First-principles data

InGaZnO4 in P2/m, N on O's site next to interstitial F, an ordered alloy by hybrid DFT (HSE06) (remark: N_O–F_i(+1) can rearrange into a lower defect; the host may rearrange around N_O–F_i(+1); N_O–F_i can rearrange into a lower defect; F_i can rearrange into a lower defect) -> binding energy E$_b$ (positive = bound) for E$_F$ at midgap 1.08 eV